Computed values

## single interstitial Ag atom in a-Si4O5N2, charge 0, mean over cells
HSE06 on r2SCAN geometries results
remark: not checked against measurements; a learned potential made the glass; charge or spin leaves the guest in some cells
barrier for 10 Å migration out of its deepest site: 1.93 eV